Simulation summary

## Ba8Mg(101) (I4/mmm, #139), 9.0 Å thick film
DFT (r2SCAN) results
electronic density of states near the Fermi level (within about 0.2 eV): 1.633 states/eV per atom

## Ti5Mo (P-1), (110) surface, 10.5 Å film
HSEsol results
electronic density of states near the Fermi level (within about 0.2 eV): 0.868 states/eV per atom

## oP10-CrB4(001), 5.7 Å thick film
DFT-PBEsol results
electronic density of states near the Fermi level (within about 0.2 eV): 0.505 states/eV per atom

## Y2Ni2Sn, slab model of the (010) surface, thickness of about 11 Å, with substitution of the outermost Ni by Au
DFT-PBEsol results
electronic density of states near the Fermi level (within about 0.2 eV): 0.802 states/eV per atom

## Rb2CoF4 (I4/mmm, #139)
DFT-PBEsol results
electronic density of states near the Fermi level (within about 0.2 eV): 0.750 states/eV per atom
spin polarization near the Fermi level: -100 %
largest local magnetic moment (spin contribution): 2.615 μB

## Pd5Zn4Al (P4/mmm)
HSE12s results
electronic density of states near the Fermi level (within about 0.2 eV): 0.312 states/eV per atom

## V7Co6, slab model of the (10-11) surface, approximately 8 Å thick
hybrid DFT (HSE06) results
remark: doubtful: a missing or small moment may come from starting with too little spin, or none
electronic density of states near the Fermi level (within about 0.2 eV): 0.816 states/eV per atom

## HfAlC2(110) (P4/mmm, #123), 9.0 Å thick film
DFT (r2SCAN) results
remark: doubtful
electronic density of states near the Fermi level (within about 0.2 eV): 0.542 states/eV per atom

## Co5NiGa6, slab model of the (010) surface, ~12 Å thick ({110} of the parent cubic lattice), outermost Co replaced by Ru
mBEEF results
electronic density of states near the Fermi level (within about 0.2 eV): 0.531 states/eV per atom

## hexagonal Ni3N(11-20), 11.4 Å thick film
r2SCAN+rVV10 results
electronic density of states near the Fermi level (within about 0.2 eV): 0.651 states/eV per atom

## BaPt2GeBi(010) (P21/m, #11), 7.0 Å thick film
DFT-PBEsol results
electronic density of states near the Fermi level (within about 0.2 eV): 0.593 states/eV per atom

## Ta2NbAsP2(010) (Amm2, #38), 14.9 Å thick film
DFT (r2SCAN) results
electronic density of states near the Fermi level (within about 0.2 eV): 0.285 states/eV per atom

## Sc4ZrAg(101) (P4/mmm, #123), 9.3 Å thick film
DFT (r2SCAN) results
electronic density of states near the Fermi level (within about 0.2 eV): 1.294 states/eV per atom

## NpIr2Si2(100) (P4/nmm, #129), 8.2 Å thick film
DFT-PBEsol results
remark: not the ground state
electronic density of states near the Fermi level (within about 0.2 eV): 1.891 states/eV per atom
spin polarization near the Fermi level: 70.89 %
largest local magnetic moment (spin contribution): 3.533 μB

## Ti3Cu2Al4 (C2/m), (001) surface, 13.5 Å film
BEEF-vdW results
electronic density of states near the Fermi level (within about 0.2 eV): 0.590 states/eV per atom

## NbW6Mo5 (Immm), (001) surface, 20.1 Å film
DFT (LDA) results
remark: doubtful
electronic density of states near the Fermi level (within about 0.2 eV): 0.616 states/eV per atom

## La2PtAl6Si4 (R-3m), (10-11) surface, 7.2 Å film
DFT (r2SCAN) results
electronic density of states near the Fermi level (within about 0.2 eV): 0.287 states/eV per atom

## La2Sc3(11-20) (R-3m, #166), 6.8 Å thick film
HSEsol results
electronic density of states near the Fermi level (within about 0.2 eV): 0.997 states/eV per atom

## TiPt2Al, (110) film, about 8 Å thick, with Sn for the outermost Al
DFT (r2SCAN) results
electronic density of states near the Fermi level (within about 0.2 eV): 0.761 states/eV per atom

## Au8Ag (I4/mmm), (110) surface, 12.2 Å film
DFT-PBEsol results
electronic density of states near the Fermi level (within about 0.2 eV): 0.323 states/eV per atom

## Ti4FePd3 (P4/mmm), (110) surface, 8.0 Å film
DFT (r2SCAN) results
electronic density of states near the Fermi level (within about 0.2 eV): 1.008 states/eV per atom

## Sc4IrCu2Zn (R-3m), (10-10) surface, 4.0 Å film
N12 results
electronic density of states near the Fermi level (within about 0.2 eV): 1.069 states/eV per atom

## La3In2Ge (P-3m1), (10-10) surface, 9.3 Å film
DFT-PBEsol results
electronic density of states near the Fermi level (within about 0.2 eV): 1.028 states/eV per atom

## InBiO2(10-10) (P63/mmc, #194), 5.8 Å thick film
r2SCAN+D3(BJ) results
remark: doubtful
electronic density of states near the Fermi level (within about 0.2 eV): 0.198 states/eV per atom

## FePdP(100) (P4/nmm, #129), 5.4 Å thick film
r2SCAN+rVV10 results
electronic density of states near the Fermi level (within about 0.2 eV): 0.538 states/eV per atom
spin polarization near the Fermi level: -14.83 %
largest local magnetic moment (spin contribution): 2.577 μB

## AgZn4 (C2/m), (110) surface, 10.5 Å film
DFT-PBEsol results
electronic density of states near the Fermi level (within about 0.2 eV): 0.302 states/eV per atom

## IrPtSn4(101) (P4/mmm, #123), 11.1 Å thick film
r2SCAN+rVV10 results
electronic density of states near the Fermi level (within about 0.2 eV): 0.247 states/eV per atom

## Ta5Rh4Pd(101) (P4/mmm, #123), 11.2 Å thick film
r2SCAN+SOC results
electronic density of states near the Fermi level (within about 0.2 eV): 0.775 states/eV per atom

## Y2Rh2Zn(010) (Immm, #71), 11.6 Å thick film
DFT (LDA) results
electronic density of states near the Fermi level (within about 0.2 eV): 0.539 states/eV per atom

## BaAu3Si(11-20) (R3m, #160), 16.9 Å thick film
DFT (r2SCAN) results
remark: doubtful: the cells may differ in a second way, such as a distortion that only some of them made, so their differences needn't come from the stated change
electronic density of states near the Fermi level (within about 0.2 eV): 0.329 states/eV per atom

## PdNiP (P4/nmm, #129)
hybrid DFT (HSE06) results
electronic density of states near the Fermi level (within about 0.2 eV): 0.490 states/eV per atom

## Sc4AgCu (P4/mmm), (110) surface, 9.1 Å film
r2SCAN+D3(BJ) results
electronic density of states near the Fermi level (within about 0.2 eV): 1.052 states/eV per atom
spin polarization near the Fermi level: -4.38 %
largest local magnetic moment (spin contribution): 0.334 μB